DFT results

[DFT (PBEsol)] t-hafnium dioxide: relative energy (fluorite-type polymorph taken as zero) = -23.00 meV per atom